Calculated properties

With r²SCAN, we obtain for Hg2Sc4N3 (P-3m1) an area-weighted mean surface energy from the Wulff construction of 1.06 J/m2, a Wulff area ratio A_{hkl}/A_total for the dominant form of 63 %, an equilibrium crystal shape (ECS) flatness of 1.13, an elongation of the Wulff polyhedron of 1, a Wulff shape sphericity Ψ of 0.86 and a formation energy of a 5 nm nanoparticle of -1.419 eV per atom.
With r2SCAN+rVV10, we obtain for Ta4Se9 (No. 63) an area-weighted mean surface energy from the Wulff construction of 0.37 J/m2, a Wulff area ratio A_{hkl}/A_total for the dominant form of 43 %, an equilibrium crystal shape (ECS) flatness of 2.01, an elongation of the Wulff polyhedron of 1.7, a Wulff shape sphericity Ψ of 0.79 and a formation energy of a 5 nm nanoparticle of -0.767 eV per atom.
With r²SCAN, we obtain for Zr8C7 (Fm-3m) an area-weighted mean surface energy from the Wulff construction of 1.73 J/m2, a Wulff area ratio A_{hkl}/A_total for the dominant form of 100 %, an equilibrium crystal shape (ECS) flatness of 1, an elongation of the Wulff polyhedron of 1, a Wulff shape sphericity Ψ of 0.81 and a formation energy of a 5 nm nanoparticle of -0.733 eV per atom.
With r2SCAN+U, we obtain for CoGa3O6 (No. 11) an area-weighted mean surface energy from the Wulff construction of 0.91 J/m2, a Wulff area ratio A_{hkl}/A_total for the dominant form of 46 %, an equilibrium crystal shape (ECS) flatness of 1.74, an elongation of the Wulff polyhedron of 1.16, a Wulff shape sphericity Ψ of 0.79 and a formation energy of a 5 nm nanoparticle of -1.818 eV per atom.
Calculations on TiTaC2 (No. 166) with r²SCAN yield an area-weighted mean surface energy from the Wulff construction of 1.70 J/m2, a Wulff area ratio A_{hkl}/A_total for the dominant form of 100 %, an equilibrium crystal shape (ECS) flatness of 1, an elongation of the Wulff polyhedron of 1, a Wulff shape sphericity Ψ of 0.81 and a formation energy of a 5 nm nanoparticle of -0.728 eV per atom.
Calculations on Hf3H2S2 (I41/acd) (face: (0 0 1)) with r²SCAN (remark: with most of the surface rearranged) yield an area-weighted mean surface energy from the Wulff construction of 0.65 J/m2, an elongation of the Wulff polyhedron of 1, a formation energy of a 5 nm nanoparticle of -0.883 eV per atom and an area fraction of {001} facets in the Wulff shape of 33 %.
With GGA-PBEsol, we obtain for Pb12O17 (No. 10) an area-weighted mean surface energy from the Wulff construction of 0.30 J/m2, a Wulff area ratio A_{hkl}/A_total for the dominant form of 40 %, an equilibrium crystal shape (ECS) flatness of 1.21, an elongation of the Wulff polyhedron of 2.52, a Wulff shape sphericity Ψ of 0.75 and a formation energy of a 5 nm nanoparticle of -0.963 eV per atom.
Calculations on Ge5Te2 (No. 164) with r2SCAN+rVV10 (remark: with most of the surface rearranged) yield an area-weighted mean surface energy from the Wulff construction of 0.36 J/m2, a Wulff area ratio A_{hkl}/A_total for the dominant form of 50 %, an equilibrium crystal shape (ECS) flatness of 2.23, an elongation of the Wulff polyhedron of 1, a Wulff shape sphericity Ψ of 0.82 and a formation energy of a 5 nm nanoparticle of 0.144 eV per atom.
With r²SCAN, we obtain for Zn3N2 (R-3m) an area-weighted mean surface energy from the Wulff construction of 0.58 J/m2, a Wulff area ratio A_{hkl}/A_total for the dominant form of 55 %, an equilibrium crystal shape (ECS) flatness of 2.52, an elongation of the Wulff polyhedron of 1, a Wulff shape sphericity Ψ of 0.78 and a formation energy of a 5 nm nanoparticle of 0.086 eV per atom.
With r²SCAN, we obtain for Na2BaLa2Ti4O13 (No. 139) an area-weighted mean surface energy from the Wulff construction of 0.78 J/m2, a Wulff area ratio A_{hkl}/A_total for the dominant form of 52 %, an equilibrium crystal shape (ECS) flatness of 2.14, an elongation of the Wulff polyhedron of 1, a Wulff shape sphericity Ψ of 0.81 and a formation energy of a 5 nm nanoparticle of -3.226 eV per atom.
With r²SCAN, we obtain for SrUO4 (Pbcm) an area-weighted mean surface energy from the Wulff construction of 0.85 J/m2, a Wulff area ratio A_{hkl}/A_total for the dominant form of 52 %, an equilibrium crystal shape (ECS) flatness of 1.15, an elongation of the Wulff polyhedron of 1.09, a Wulff shape sphericity Ψ of 0.89 and a formation energy of a 5 nm nanoparticle of -3.324 eV per atom.
With GGA-PBEsol, we obtain for NaSr4B3N6 (No. 229) an area-weighted mean surface energy from the Wulff construction of 0.99 J/m2, an equilibrium crystal shape (ECS) flatness of 1, an elongation of the Wulff polyhedron of 1, a Wulff shape sphericity Ψ of 0.96 and a formation energy of a 5 nm nanoparticle of -0.994 eV per atom.
With r2SCAN+rVV10, we obtain for ordered chalcopyrite zinc tin phosphide an area-weighted mean surface energy from the Wulff construction of 1.00 J/m2, a Wulff area ratio A_{hkl}/A_total for the dominant form of 34 %, an equilibrium crystal shape (ECS) flatness of 1, an elongation of the Wulff polyhedron of 1.06, a Wulff shape sphericity Ψ of 0.97 and a formation energy of a 5 nm nanoparticle of -0.091 eV per atom.
With r2SCAN+rVV10, we obtain for NaTa13Bi2 (P4/mmm) an area-weighted mean surface energy from the Wulff construction of 0.93 J/m2, a Wulff area ratio A_{hkl}/A_total for the dominant form of 70 %, an equilibrium crystal shape (ECS) flatness of 4.36, an elongation of the Wulff polyhedron of 1, a Wulff shape sphericity Ψ of 0.64 and a formation energy of a 5 nm nanoparticle of 0.199 eV per atom.
With r2SCAN+rVV10, we obtain for ZnGa2GeAs4 (No. 112) an area-weighted mean surface energy from the Wulff construction of 0.89 J/m2, a Wulff area ratio A_{hkl}/A_total for the dominant form of 51 %, an equilibrium crystal shape (ECS) flatness of 1, an elongation of the Wulff polyhedron of 1.06, a Wulff shape sphericity Ψ of 0.95 and a formation energy of a 5 nm nanoparticle of -0.161 eV per atom.
Calculations on Zr4O3 (No. 166) with r²SCAN yield an area-weighted mean surface energy from the Wulff construction of 0.51 J/m2, a Wulff area ratio A_{hkl}/A_total for the dominant form of 68 %, an equilibrium crystal shape (ECS) flatness of 3.88, an elongation of the Wulff polyhedron of 1, a Wulff shape sphericity Ψ of 0.66 and a formation energy of a 5 nm nanoparticle of -2.194 eV per atom.
Calculations on K2BeSiS4 (No. 13) with r²SCAN yield an area-weighted mean surface energy from the Wulff construction of 0.19 J/m2, a Wulff area ratio A_{hkl}/A_total for the dominant form of 41 %, an equilibrium crystal shape (ECS) flatness of 1.25, an elongation of the Wulff polyhedron of 3.55, a Wulff shape sphericity Ψ of 0.74 and a formation energy of a 5 nm nanoparticle of -1.225 eV per atom.
With r²SCAN, we obtain for niobia (Nb2O5) (No. 84) an area-weighted mean surface energy from the Wulff construction of 0.60 J/m2, a Wulff area ratio A_{hkl}/A_total for the dominant form of 74 %, an equilibrium crystal shape (ECS) flatness of 1, an elongation of the Wulff polyhedron of 2.04 and a formation energy of a 5 nm nanoparticle of -2.742 eV per atom.
Calculations on Zr3InC (No. 221) with r²SCAN yield an area-weighted mean surface energy from the Wulff construction of 1.88 J/m2, a Wulff area ratio A_{hkl}/A_total for the dominant form of 56 %, an equilibrium crystal shape (ECS) flatness of 1, an elongation of the Wulff polyhedron of 1, a Wulff shape sphericity Ψ of 0.94 and a formation energy of a 5 nm nanoparticle of -0.360 eV per atom.
Calculations on Pd2MnSn (No. 225) with r²SCAN yield an area-weighted mean surface energy from the Wulff construction of 1.14 J/m2, an equilibrium crystal shape (ECS) flatness of 1, an elongation of the Wulff polyhedron of 1, a Wulff shape sphericity Ψ of 0.93 and a formation energy of a 5 nm nanoparticle of -0.380 eV per atom.
Calculations on bismuth trioxide (Bi2O3) (No. 114) with r²SCAN yield an area-weighted mean surface energy from the Wulff construction of 0.38 J/m2, a Wulff area ratio A_{hkl}/A_total for the dominant form of 57 %, an equilibrium crystal shape (ECS) flatness of 1.11, an elongation of the Wulff polyhedron of 1, a Wulff shape sphericity Ψ of 0.93 and a formation energy of a 5 nm nanoparticle of -1.222 eV per atom.
With r²SCAN, we obtain for ThCu4Al8 (I4/mmm) (face: (0 0 1)) an area-weighted mean surface energy from the Wulff construction of 1.20 J/m2, a Wulff area ratio A_{hkl}/A_total for the dominant form of 31 %, an equilibrium crystal shape (ECS) flatness of 1, an elongation of the Wulff polyhedron of 1.03, a Wulff shape sphericity Ψ of 0.96 and a formation energy of a 5 nm nanoparticle of -0.160 eV per atom.
With r²SCAN, we obtain for RbGdTiO4 (No. 113) an area-weighted mean surface energy from the Wulff construction of 0.34 J/m2, a Wulff area ratio A_{hkl}/A_total for the dominant form of 78 %, an equilibrium crystal shape (ECS) flatness of 6.12, an elongation of the Wulff polyhedron of 1, a Wulff shape sphericity Ψ of 0.55 and a formation energy of a 5 nm nanoparticle of -3.152 eV per atom.
Calculations on Na2Li7Mg3Au6In3Sn3 (No. 156) with r2SCAN+rVV10 yield an area-weighted mean surface energy from the Wulff construction of 0.61 J/m2, a Wulff area ratio A_{hkl}/A_total for the dominant form of 51 %, an equilibrium crystal shape (ECS) flatness of 2.01, an elongation of the Wulff polyhedron of 1, a Wulff shape sphericity Ψ of 0.81 and a formation energy of a 5 nm nanoparticle of -0.366 eV per atom.
With r2SCAN+rVV10, we obtain for Rb2SrSb4O12 (R-3) an area-weighted mean surface energy from the Wulff construction of 0.56 J/m2, a Wulff area ratio A_{hkl}/A_total for the dominant form of 52 %, an equilibrium crystal shape (ECS) flatness of 2.92, an elongation of the Wulff polyhedron of 1, a Wulff shape sphericity Ψ of 0.77 and a formation energy of a 5 nm nanoparticle of -1.871 eV per atom.
Calculations on Ta8N13 (No. 25) with r²SCAN yield an area-weighted mean surface energy from the Wulff construction of 1.41 J/m2, a Wulff area ratio A_{hkl}/A_total for the dominant form of 44 %, an equilibrium crystal shape (ECS) flatness of 1.12, an elongation of the Wulff polyhedron of 1, a Wulff shape sphericity Ψ of 0.89 and a formation energy of a 5 nm nanoparticle of -1.084 eV per atom.
Calculations on Sc7Zr11HgB34Bi (No. 156) with r²SCAN yield an area-weighted mean surface energy from the Wulff construction of 0.76 J/m2, a Wulff area ratio A_{hkl}/A_total for the dominant form of 83 %, an equilibrium crystal shape (ECS) flatness of 9.56 and an elongation of the Wulff polyhedron of 1.
With DFT-LDA, we obtain for platinum (Pt) (No. 225) an area-weighted mean surface energy from the Wulff construction of 2.15 J/m2, a Wulff area ratio A_{hkl}/A_total for the dominant form of 44 %, an equilibrium crystal shape (ECS) flatness of 1, an elongation of the Wulff polyhedron of 1, a Wulff shape sphericity Ψ of 0.95 and a formation energy of a 5 nm nanoparticle of 0.250 eV per atom. When it is measured, the mean surface energy is 2.28 J/m² (solid at melting point).
Calculations on HgAu2SnTe4 (No. 121) with r2SCAN+rVV10 (remark: with most of the surface rearranged) yield an area-weighted mean surface energy from the Wulff construction of 0.27 J/m2, a Wulff area ratio A_{hkl}/A_total for the dominant form of 39 %, an equilibrium crystal shape (ECS) flatness of 1.67, an elongation of the Wulff polyhedron of 1, a Wulff shape sphericity Ψ of 0.89 and a formation energy of a 5 nm nanoparticle of 0.000 eV per atom.
Calculations on ZrGa4 (P4/mmm) with r²SCAN yield an area-weighted mean surface energy from the Wulff construction of 0.85 J/m2, an equilibrium crystal shape (ECS) flatness of 1.01, an elongation of the Wulff polyhedron of 1, a Wulff shape sphericity Ψ of 0.89 and a formation energy of a 5 nm nanoparticle of -0.256 eV per atom.
With r²SCAN, we obtain for La4ZrN5 (No. 12) an area-weighted mean surface energy from the Wulff construction of 0.80 J/m2, a Wulff area ratio A_{hkl}/A_total for the dominant form of 36 %, an equilibrium crystal shape (ECS) flatness of 1, an elongation of the Wulff polyhedron of 1.12, a Wulff shape sphericity Ψ of 0.90 and a formation energy of a 5 nm nanoparticle of -1.484 eV per atom.
With GGA-PBEsol, we obtain for La3Zr4Ti2N9 (C2/m) an area-weighted mean surface energy from the Wulff construction of 1.24 J/m2, an equilibrium crystal shape (ECS) flatness of 1.01, an elongation of the Wulff polyhedron of 1.01 and a formation energy of a 5 nm nanoparticle of -1.566 eV per atom.